Calculated properties

Mg3Hg4Se2Te5 (R3m) | PET-OMat-S (machine-learned potential) | ΔH<sub>f</sub> -0.53 eV/atom
MoNb<sub>2</sub>Se<sub>3</sub>Te<sub>3</sub> (P3m1) | SevenNet-l3i5 (machine-learned potential) (remark: doubtful: it includes the strain energy of another functional's geometry) | ΔH<sub>f</sub> -0.54 eV/atom
Cu5Zn2Al (I4/mmm) | HSE06 | ΔH<sub>f</sub> -0.15 eV/atom
PbSrInSbO<sub>6</sub> (F-43m) | HSE06 | ΔH<sub>f</sub> -1.77 eV/atom
FeAlO4 (P21/c) | r2SCAN (remark: not the ground state) | ΔH<sub>f</sub> -2.04 eV/atom
Pt2TaTe6 (C2/m) | TPSS (remark: doubtful: it includes the strain energy of another functional's geometry) | ΔH<sub>f</sub> -0.22 eV/atom
TaMn<sub>2</sub>Ga (P4/mmm) | PBEsol | ΔH<sub>f</sub> -0.22 eV/atom
SrPtI<sub>6</sub> (R-3m) | rVV10 | ΔH<sub>f</sub> -1.02 eV/atom
ordered GaSb<sub>0.5</sub>As<sub>0.5</sub> (P-6m2) | AM05 (remark: doubtful: it includes the strain energy of another functional's geometry) | ΔH<sub>f</sub> 0.01 eV/atom
MgSn2ZnTe4 (P2/m) | r2SCAN | ΔH<sub>f</sub> -0.40 eV/atom
RhAu<sub>4</sub> (Immm) | MS0 (remark: doubtful: it includes the strain energy of another functional's geometry) | ΔH<sub>f</sub> 0.11 eV/atom
copper indium ditelluride (CuInTe<sub>2</sub>) (Pmn2<sub>1</sub>) | r²SCAN+D4 (remark: doubtful: it includes the strain energy of another functional's geometry) | ΔH<sub>f</sub> -0.29 eV/atom; vs experiment: CuInTe2 (I-42d): formation enthalpy = -0.2775 eV/atom
W<sub>2</sub>As<sub>2</sub>Se (R-3m) | LDA (remark: doubtful: it includes the strain energy of another functional's geometry) | ΔH<sub>f</sub> 0.24 eV/atom
BaSr<sub>2</sub>Ag<sub>3</sub>O<sub>6</sub> (C2/m) | r2SCAN | ΔH<sub>f</sub> -1.64 eV/atom
Mg<sub>2</sub>Zn<sub>4</sub>Se<sub>5</sub>Te (Cm) | r2SCAN | ΔH<sub>f</sub> -0.97 eV/atom
LaMnSiN (P4/nmm), spins ferromagnetic | r2SCAN (remark: doubtful) | ΔH<sub>f</sub> -1.01 eV/atom
Ru2MoNiAl4 (P4mm) | PBEsol | ΔH<sub>f</sub> -0.50 eV/atom
In6GaAs7 (R3) | WC (remark: doubtful: it includes the strain energy of another functional's geometry) | ΔH<sub>f</sub> -0.22 eV/atom
Ga<sub>4</sub>B<sub>2</sub>N<sub>4</sub>AsP (Cm) | PBEsol | ΔH<sub>f</sub> -0.40 eV/atom
VNi<sub>2</sub>Si<sub>3</sub> (R3m) | HSE06 (remark: doubtful: it includes the strain energy of another functional's geometry) | ΔH<sub>f</sub> -0.35 eV/atom
Ba2AlO3Br (P4/nmm) | MS1 | ΔH<sub>f</sub> -2.81 eV/atom
ZrSnTe<sub>4</sub> (Imm2) | r²SCAN+rVV10 | ΔH<sub>f</sub> -0.61 eV/atom
Ta<sub>2</sub>Ag<sub>2</sub>C (R-3m) | HSE06 | ΔH<sub>f</sub> -0.23 eV/atom
Ni6CoSi7 (P4/mmm) | MS-PBEl (remark: doubtful: it includes the strain energy of another functional's geometry) | ΔH<sub>f</sub> -0.29 eV/atom